First-principles data

We ran GLLB-SC on Sr2SnS4 (Ama2) (+2% uniaxial strain along [100]) and found that its CBM effective mass is 0.59 m_e.
When Sb₂SSe₂ (No. 156) (pressure: 3 GPa) is calculated with PBE+D3(BJ), the cell length a is 3.900 Å, the lattice parameter c is 9.273 Å, the density ρ is 5.893 g/cm^3 and the nearest-neighbor distance averaged over all atoms is 2.750 Å.
When 3C-SiC is calculated with MS2, the theoretical direct band gap is 4.869 eV. Experimentally, SiC (F-43m) has a smallest direct gap of 6.0 eV (cubic, 300 K).
We ran WC on ZrRh (No. 221) and found that its D(E) averaged from about 0.2 eV below to about 0.2 eV above EF is 0.930 states/eV per atom and its Fermi-surface average of vF is 5.612 10⁵ m/s.
We ran MACE-MPA-0 (machine-learned potential) on AuGaSe₂ (No. 160) and found that its frequency of the lowest Γ-point optical mode (negative values denote imaginary frequencies) is 38.66 cm^-1.
When KHSO₄ (No. 14) is calculated with DFT (PBEsol), the theoretical direct band gap is 5.656 eV.
When Y₂Sc₂GaN₅ (No. 12) is calculated with DFT (PBEsol), the harmonic mean of the directional hole effective masses is 0.468 m_e.
When TaNbSe₅ (No. 38) (pressure: 1 GPa) is calculated with DFT (PBE), the mean atomic volume is 28.7 Å³/atom.